DFT results

Task: estimate the HSE06 result for LuGeS (P4/nmm).
Answer: average DOS within approximately ±0.2 eV of the Fermi level 0.235 states/eV per atom

Task: estimate the HSE06 result for PdSb2 (Pnnm) (+1.2% uniaxial strain parallel to [010]).
Answer: average DOS within approximately ±0.2 eV of the Fermi level 0.362 states/eV per atom, elastic strain energy 1.832 meV atom⁻¹ and uniaxial stress (tension positive) 1.867 GPa